Calculated properties

At the HSE06//r²SCAN+rVV10 level, N/Ge(100), coverage 6.3 N nm⁻², adsorbed on the clean p(2×2) buckled-dimer reconstruction (1.28 nm² surface cell) (remark: a rebuilt layer, which a real surface needn't reach; r2SCAN+rVV10 missed its lab check on level shifts) shows a shift of the vacuum level from the unmodified surface (against the potential deep in the slab) of 0.08 eV. According to HSE06//r²SCAN+rVV10, the fluorinated β-Ga2O3 (010) surface in reconstructed form, terminal and bridging F present, with 0.7 O per nm² replaced by 2 F each (1.37 nm² surface cell) (remark: a rebuilt layer, which a real surface needn't reach) has a shift of the vacuum level from the unmodified surface (against the potential deep in the slab) of 0.09 eV.